DFT results

Compound  Space group  Case  Method  Remark  Result
BaAu2GeSe2S2  C2, No. 5  -  r2SCAN+rVV10 and r2SCAN  -  piezoelectric stress coefficient e33 maximized over crystal orientation 0.19 C/m²; maximum longitudinal piezoelectric strain coefficient 5.9 pC/N; magnitude of dh 0.3 pC/N; largest longitudinal piezoelectric voltage constant 46.6 mV m/N; largest squared thickness coupling factor 0.6 %; square of the largest thickness-shear coupling factor k 2.4 %
TaNb2O7F  Cmmm, No. 65  -  r2SCAN  has imaginary modes; without LO-TO splitting  ω_max(Γ) 879 cm-1
zinc-blende cadmium oxide  -  p-type conduction  HSE06 with spin–orbit coupling  -  peak relaxation-time-normalized power factor at 300 K 20 ×10¹⁰ W/(m K² s); peak relaxation-time-normalized power factor at 600 K 53 ×10¹⁰ W/(m K² s); peak relaxation-time-normalized power factor at 900 K 85 ×10¹⁰ W/(m K² s)
BaMg2Bi2  P-3m1, No. 164  p-type conduction  HSE06 with spin–orbit coupling  -  peak relaxation-time-normalized power factor at 300 K 3.7 ×10¹⁰ W/(m K² s); peak relaxation-time-normalized power factor at 600 K 11 ×10¹⁰ W/(m K² s); peak relaxation-time-normalized power factor at 900 K 21 ×10¹⁰ W/(m K² s)